{"compound": "SiO2(101) surface in the α-cristobalite phase with a silanol number of 4.9 OH/nm² (single silanols)", "system": "etch step (*O)2(*S)SiF + HF(g) + HF(g) → (*O)2SiF2 + *SH + HF(g) (HF breaking the Si-S back bond, with a second HF as the proton's relay; S in place of one of the site's O neighbours), 1.63 nm² surface cell", "method": "HSE06-D3(BJ)//r2SCAN+rVV10", "lowest unoccupied eigenvalue of the reacted slab, referenced to the vacuum level, with no gas-phase products present [eV]": -1.35}
{"compound": "ZrHfO4", "space_group": "Pc", "system": "hydrogen interstitial defect (H_i), polar orthorhombic phase, Hf and Zr in alternate (001) planes, charge -1, C1 symmetry, local vibrational mode: the highest of 3", "method": "HSE06 at r2SCAN's lattice", "harmonic vibrational frequency (96-site supercell, single k-point) [cm-1]": 1560}
{"compound": "amorphous In-Ga-Zn oxide (In:Ga:Zn = 5:1:3)", "system": "O atom (bonded to 4 In at 2.15 to 2.22 Å) (the 2nd highest in coupling of 3 such), defect-free, quenched sample 1", "method": "DFT (r2SCAN)", "remark": "such values missed their lab check; a learned potential made the glass", "¹⁷O quadrupolar coupling constant C_Q [MHz]": -2.09, "ηQ": 0.58}
{"compound": "O-covered Mo(110) (0.50 ML, threefold sites, 2×1)", "system": "surface Mo atom (bonded to O and 10 Mo, and to 2 C of the adsorbate; 1.0 Å below the adsorbate-free surface's top heavy atom) beside intact adsorbed (benzene)(1,3-cyclohexadiene)ruthenium, coverage = 0.89/nm2", "method": "r2SCAN+rVV10", "remark": "partly dissociated, with a bond stretched by over 18%; at best metastable, as a reacted form is lower", "internuclear distance of the molybdenum-oxygen bond [Å]": 2.14, "shortest Mo-Mo bond distance [Å]": 2.56, "max. Mo-Mo bond distance [Å]": 3.29, "shortest Mo(surface)–C(adsorbate) bond length [Å]": 2.31, "largest Mo(surface)–C(adsorbate) bond distance [Å]": 2.44}
{"compound": "gas-phase dissociative electron attachment e⁻ + Et2S2 → CH3CH2S⁻ + CH3CH2S", "system": "parent molecule: diethyl disulfide", "method": "ωB97M-V//ωB97X-D3(BJ)", "remark": "not checked against measurements", "thermochemical threshold at 0 K [eV]": 0.90}
{"compound": "Σ53 (720)[001] symmetric tilt grain boundary in fcc Al", "method": "RPBE", "remark": "not checked against measurements; the work of separation may be too high", "work of separation into two free surfaces [J m-2]": 1.36}
{"compound": "gaseous ZrMe2", "system": "name: dimethylzirconium", "method": "PBE0-D3(BJ)//ωB97X-D3(BJ)", "remark": "not checked against measurements; a ground state's spin is unsure", "vertical IP [eV]": 6.37, "IP_ad [eV]": 6.19, "vertical EA [eV]": 0.49, "EA (adiabatic) [eV]": 0.56}
{"compound": "IrIn2", "space_group": "Fddd", "system": "r2SCAN structure, axes a < b < c", "method": "LAK + Boltzmann transport with a constant mean free path", "remark": "the same calculation in r2SCAN missed its lab check", "weak-field ordinary Hall coefficient at 295 K with the magnetic field along the a axis [×10⁻¹⁰ m³/C]": -1.31, "weak-field ordinary Hall coefficient at 295 K with the magnetic field along the b axis [×10⁻¹⁰ m³/C]": 4.25, "ordinary part of the weak-field Hall coefficient at 295 K for H//c (RH < 0 if electron-like) [×10⁻¹⁰ m³/C]": 0.241, "direction-averaged ordinary low-field Hall coefficient RH at 295 K (negative for electrons) [×10⁻¹⁰ m³/C]": 1.06}
{"compound": "the gas-phase dissociative ionization e⁻ + TaOI2 → TaI2 + O⁺ + 2 e⁻", "method": "ωB97M-V//ωB97X-D3(BJ)", "remark": "not checked against measurements; a ground state's spin is unsure", "thermochemical threshold at 0 K [eV]": 21.88}
{"compound": "HBr on amorphous Si3N4 bearing NH2 and NH at 4.3 and 4.3 per nm², respectively", "system": "coverage 0.86 per nm², reacted: split into Br (unbound) and H (on N), 1 Br-H bond opened", "method": "RPBE-D3//r2SCAN+rVV10", "remark": "not checked against measurements; one small patch, and a learned potential made the glass; the surface is metastable, as it has a lower form; other products may be lower", "ΔE_ads, reactive, from the gas phase (exothermic < 0) [eV]": -1.47}
{"compound": "fluorinated (111) surface of bixbyite In2O3 with 3.4 bridging F atoms per nm², following adsorption of 0.6 HF per nm²", "system": "1.78 nm² surface cell", "method": "r2SCAN+rVV10", "highest occupied state of the slab relative to the vacuum level [eV]": -7.09, "E_CBM − E_vac of the slab [eV]": -5.34}
{"compound": "neutral K atom interacting with a neutral Ca atom in vacuum", "system": "lowest-energy state found, separate α and β spatial orbitals", "method": "scalar-relativistic r2SCAN", "S² expectation value at an internuclear distance of 0.2 Å": 3.75, "S² expectation value at an internuclear distance of 0.25 Å": 3.75, "S² expectation value at an internuclear distance of 0.3 Å": 0.75, "S² expectation value at an internuclear distance of 0.35 Å": 0.75, "S² expectation value at an internuclear distance of 0.4 Å": 0.75, "S² expectation value at an internuclear distance of 0.45 Å": 1.00}
{"compound": "the gas-phase reaction Cr(PF3)5 → Cr(PF3)4 + PF3", "method": "a collision-limit estimate on PBE0-D3(BJ)", "remark": "not checked against measurements", "upper-limit estimate of log10(k∞ / s⁻¹) at T = 200 °C": -1.0, "upper-limit estimate of log10(k∞ / s⁻¹) at T = 300 °C": 2.4, "upper-limit estimate of log10(k∞ / s⁻¹) at T = 400 °C": 4.7}
{"compound": "m-HfO2", "system": "carbon atom occupying an oxygen lattice site (C_O), charge +1, spin 1/2, on the O site with 3 Hf at a mean 2.08 Å, about C1 symmetry, nucleus: Hf with 6 O at 2.07 to 2.25 Å and 1 C at 2.20 Å, 2.2 Å from the atom with the most spin", "method": "r2SCAN on HSE06 geometries", "remark": "the isotropic part lacks core polarization", "¹⁷⁷Hf isotropic hyperfine parameter a_iso [MHz]": -22.1, "axial part (A∥ − A_iso)/2 of the ¹⁷⁷Hf hyperfine tensor [MHz]": 1.51}
{"compound": "γ-InSe", "space_group": "R3m", "system": "I on Se's site, on the 3a site with 3 In neighbours at a mean 2.65 Å", "method": "r2SCAN+rVV10", "net atomic charge of I from Bader analysis, defect charge state +1 [e]": -0.41}
{"compound": "gas-phase abstraction from SiH3N(CH3)2 by CH3 to form SiH3N(CH2)(CH3) and CH4", "method": "r2SCAN-D4//ωB97X-D3(BJ)", "ΔHr(T = 298 K) [kJ mol⁻¹]": -55.1}
{"compound": "gaseous MoH6", "system": "name: molybdenum hexahydride", "method": "ωB97M-V//ωB97X-D3(BJ)", "energy of the rearranged cation relative to the cation at the neutral geometry [eV]": -3.30, "energy of the optimised anion relative to the vertically formed anion [eV]": -0.60}
{"compound": "Cl on O's site in amorphous InGaZnO4 (cooled at 270 K/ps)", "system": "at an O site originally bonded to Ga at 1.87 Å, Zn at 2.03 Å, Zn at 2.05 Å, In at 2.26 Å", "method": "DFT (r2SCAN)", "remark": "a learned potential made the glass; not checked against measurements; one site in one model; includes a lasting rearrangement of the glass; in a larger cell the conduction band may take its electrons", "(1+/1-) level's depth below the conduction band minimum [eV]": -0.52}
{"compound": "bare Cu(111)", "system": "reaction Hf(OiPr)4 → Hf(OiPr)3* + OiPr* (Hf(OiPr)4 = tetraisopropoxohafnium) at a full inhibitor layer of acetylacetone (enol) (bound by Hacac → C5H7O2* + ½ H2; 2.7 per nm²), less one molecule per cell,, 1.48 nm² cell, gas at 10 Pa", "method": "transition-state theory on r2SCAN+rVV10", "remark": "not checked against measurements; a product has no bond to the surface, and might desorb; from a constrained structure, not a true saddle; the inhibitors move aside, over an unknown barrier; with estimated vibrations", "log10 of the reverse rate constant in s⁻¹ at 250 °C": -1.1}
{"compound": "clean C54 TiSi2(001) versus amorphous SiO2 with 4.1 OH groups per nm²", "system": "initial uptake of MoCl5 after the inhibitor (dimethylamino)trimethylsilane (100 Pa; a full layer wherever it stays), partial pressure of the precursor: 10 Pa", "method": "transition-state theory on rev-vdW-DF2//r2SCAN+rVV10 (no better than guessing on published processes)", "remark": "this method missed its lab check on sticking probabilities; first steps on ideal surfaces, not a film's selectivity; one patch of a glass that a learned potential made; the slab has a lower form; this approach missed its lab check on selectivity", "log₁₀ of the uptake selectivity ratio, TiSi2(001) over SiO2, at 250 °C": 17.3}
{"compound": "InAs:Se (F-43m, N_Se = 6.6×10²⁰ cm⁻³, 3.7% of As sites)", "system": "periodically repeated neutral impurity, at the pure host's r2SCAN+rVV10 lattice constants, SOC not included", "method": "HSE06 on r2SCAN geometries", "remark": "this method missed its lab check", "shift of the absorption onset to higher energy on filling the rigid bands of the undoped host with as many electrons [eV]": 1.514, "m*_opt (undoped host, rigid bands, same electron concentration) [mₑ]": 0.233, "unscreened Drude plasma frequency of the pure host with equivalent rigid-band electron doping [eV]": 1.97}
{"compound": "gaseous SiCl2(AsH3)", "system": "name: (arsine)dichlorosilicon", "method": "r2SCAN-D4//ωB97X-D3(BJ)", "remark": "not checked against measurements", "vertical IP [eV]": 8.39, "IP_ad [eV]": 7.67, "adiabatic EA with the anion optimized to a complex of weakly interacting fragments [eV]": 1.32, "vertical detachment energy of the anion (weakly bound fragments) [eV]": 1.70}
{"compound": "wurtzite Al0.75Sc0.25N with P on 8.33% of the anion sites", "system": "stress-free, one quasi-random Al36Sc12P4N44 cell, lowest unconstrained path found for polarization reversal in 48 formula units", "method": "r2SCAN+rVV10", "saddle-point volume per cation site [Å^3]": 23.88, "axial ratio c/a of the saddle-point configuration": 1.528, "computed Eg (at the transition state) [eV]": 2.12}
{"compound": "an isolated pair of neutral N and Cu atoms", "system": "lowest electronic state found, relative to the separate atoms", "method": "scalar-relativistic CCSD(T)", "remark": "not checked against measurements", "interaction energy at a separation of 0.125 Å [eV]": 9781.1, "interaction energy at a separation of 0.15 Å [eV]": 7065.5, "interaction energy at a separation of 0.2 Å [eV]": 3998.4, "interaction energy at a separation of 0.25 Å [eV]": 2470.3, "interaction energy at a separation of 0.3 Å [eV]": 1641.0, "interaction energy at a separation of 0.35 Å [eV]": 1146.7}
{"compound": "HBr-dosed m-ZrO2(-111), initially clean, at an uptake of 1.5 HBr nm⁻²", "system": "1.33 nm² surface cell", "method": "r2SCAN+rVV10", "⟨q_Bader⟩ before modification, surface O sites taking up 1 added H [e]": -1.21, "mean net atomic charge (Bader) after modification, surface O with 1 added H neighbours [e]": -1.29, "pre-modification average O–Zr back-bond distance (bonds that remain unbroken) at surface O sites that bind 1 added H [Å]": 1.979, "dbb(O–Zr), mean over intact back bonds, after modification, surface O bonded to 1 added H [Å]": 2.172}
{"compound": "hydroxyl-covered α-Al2O3(0001) surface bearing 15.3 bridging OH groups nm⁻²", "system": "reaction O-H* + (O)2MoCl3* → (O)3MoCl2* + HCl (later ligand exchange; following O-H* + MoCl5 → O-MoCl4* + HCl and then O-H* + O-MoCl4* → (O)2MoCl3* + HCl; the grafted Mo is bonded to two O and one OH of the surface), 1.37 nm² surface cell", "method": "rev-vdW-DF2//r2SCAN+rVV10", "remark": "not checked against measurements", "energy of desorption of the gaseous product [eV]": 0.44}
{"compound": "Ni_Hf point defect in suspended monolayer 1T-HfS2", "method": "dielectric-dependent range-separated hybrid r2SCAN", "remark": "such values missed their lab check", "(1-/2-) level relative to the valence band maximum [eV]": 1.72, "(1-/2-) level's depth below the conduction band minimum [eV]": 1.34, "vacuum-referenced (-1/-2) charge transition level [eV]": -5.78}
{"compound": "Σ11 (113)[1-10] symmetric tilt grain boundary of CaF2-structured CoSi2 with substitutional W on Co sites", "system": "2.13 solute atoms/nm²", "method": "r2SCAN + Landauer transport", "remark": "this method missed its lab check on pure metals' clean boundaries; may not be converged", "additional specific resistance due to the solute [fΩ m²]": -0.16, "resistance-area product [fΩ m²]": 1.83, "mean reflection coefficient for electrons [%]": 59.5, "specific Landauer conductance (per unit area) [×10¹⁵ S/m²]": 0.3252}
{"compound": "gas-phase dissociative electron attachment e⁻ + MoO2Cl(OiPr) → MoO2Cl + OiPr⁻", "method": "r2SCAN-D4//ωB97X-D3(BJ)", "remark": "not checked against measurements", "thermochemical threshold at 0 K [eV]": 2.65}
{"compound": "amorphous indium gallium zinc oxide with an atomic ratio of In:Ga:Zn = 1:1:2", "system": "O atom (bonded to 3 In and 1 Zn; 2.87 Å from the defect) at an O vacancy holding two H (charge +2; as one H on metal and a hydroxyl; the missing O was bonded to 2 In and 2 Zn; nearest metals Zn at 1.8 Å, In at 2.1 Å, In at 2.4 Å, Zn at 3.0 Å and Ga at 3.4 Å)", "method": "DFT (r2SCAN)", "remark": "not checked against measurements; a learned potential made the glass; without the cell's charged background, about 0.2 eV higher per unit of positive charge; with the core hole its sign may differ", "initial-state chemical shift of the O 1s binding energy from its mean in the defect-free film [eV]": 0.57, "ΔEB(O 1s, initial state) with respect to the same site in the defect-free cell [eV]": 0.31}
{"compound": "gas-phase ion-pair formation e⁻ + ZrCpCl2 → ZrCl2⁺ + Cp⁻ + e⁻", "method": "ωB97M-V//ωB97X-D3(BJ)", "remark": "not checked against measurements", "thermochemical threshold at 0 K [eV]": 10.22}
{"compound": "the gas-phase dissociative electron attachment e⁻ + B(OiPr) → B + OiPr⁻", "method": "PBE0-D3(BJ)//ωB97X-D3(BJ)", "remark": "not checked against measurements", "thermochemical threshold at 0 K [eV]": 4.58}